First-principles data

[transition-state theory on RPBE//r2SCAN+rVV10] bare Al(111) facet, reaction H2O → OH* + H* (dissociative adsorption), A = 1.10 nm² per surface cell (remark: r2SCAN+rVV10 missed its lab check on barriers): decadic logarithm of the rate per available site in 1/s, from the gas phase over the barrier, at 1 Torr and 100 °C = -5.0, decadic logarithm of the rate per available site in 1/s, from the gas phase over the barrier, at 1 Torr and 200 °C = -3.4, decadic logarithm of the rate per available site in 1/s, from the gas phase over the barrier, at 1 Torr and 300 °C = -2.4, decadic logarithm of the rate per available site in 1/s, from the gas phase over the barrier, at 1 Torr and 400 °C = -1.6
[transition-state theory on RPBE//r2SCAN+rVV10] fluorinated α-Al2O3(0001), with 10.2 F per nm², ligand transfer F* + GeCl4 → Cl* + GeFCl3, which hands Cl to a top Al atom (originally bonded to 2 O and 2 F), 1.37 nm² cell (remark: r2SCAN+rVV10 missed its lab check on barriers; the starting site has a lower form): log10 of the rate in s⁻¹ at which a free site reacts over the barrier with the gas at 1 Torr, 150 °C = -11.9, log10 of the rate in s⁻¹ at which a free site reacts over the barrier with the gas at 1 Torr, 250 °C = -9.5, log10 of the rate in s⁻¹ at which a free site reacts over the barrier with the gas at 1 Torr, 350 °C = -7.8
[transition-state theory on RPBE//r2SCAN+rVV10] clean α-MoO3(010) surface, ligand transfer O* + SOBr2 → O-SOBr* + Br*, which hands Br to a top Mo atom (originally bonded to 6 O), surface area of 1.29 nm² per cell (remark: not checked against measurements; a higher saddle may lie on the way; a lower path may exist; the slab may be too thin): log10 of the rate in s⁻¹ at which a free site reacts over the barrier with the gas at 1 Torr, 150 °C = -30.9, log10 of the rate in s⁻¹ at which a free site reacts over the barrier with the gas at 1 Torr, 250 °C = -25.0, log10 of the rate in s⁻¹ at which a free site reacts over the barrier with the gas at 1 Torr, 350 °C = -21.0
[transition-state theory on RPBE//r2SCAN+rVV10] GaN(10-10), clean except for one Si in the nearest like top site not bonded to the site, reaction NH3(g) + CH3* → NH2* + CH4(g) (exchange with a surface group; the molecule's H atom bonds to the surface group's C atom, and the rest of the molecule stays on the surface) at a surface Ga atom, adjacent N-H group, surface supercell of 1.32 nm² (remark: not checked against measurements; a barrierless path may exist; its electronic state is in doubt): decadic logarithm of the rate per available site in 1/s, from the gas phase over the barrier, at 1 Torr and 1100 °C = 2.3, log10 k (s⁻¹) for barrier crossing from the adsorbed state, 700 °C = 8.2, log10 k (s⁻¹) for barrier crossing from the adsorbed state, 900 °C = 9.1, log10 k (s⁻¹) for barrier crossing from the adsorbed state, 1100 °C = 9.7